DFT results

Formula & Space group & Case & Theory & Calculated energy gap [eV] \\
\hline
CdLiI$_{3}$ & C2/m, #12 & 2D sheet, 1 layer thick & HSE06+D3 & 4.04 \\
ordered Cd$_{0.75}$Hg$_{0.25}$S & Pmn2$_{1}$, #31 & (010) facet, 14.3 Å thick film & HSE06 & 2.01 \\
Bi$_{2}$Sr$_{2}$O$_{2}$Te$_{3}$ & C2/m, #12 & (010) facet, 6.4 Å thick film & HSE06 & 0.00 \\
ordered Ga$_{0.2}$Al$_{0.8}$P$_{0.4}$As$_{0.6}$ & Imm2, #44 & - & B3LYP & 2.67 \\
NiIrScY & F-43m, #216 & (110) facet, 11.6 Å thick film & rev-vdW-DF2 & 0.00 \\
Pd$_{2}$Co & Immm, #71 & (010) facet, 9.2 Å thick film & r²SCAN & 0.00 \\
Zn$_{2}$CuAg & I-4m2, #119 & (100) facet, 5.6 Å thick film & LDA & 0.00 \\
MnScGe & I4/mmm, #139 & - & HSE06 & 0.00 \\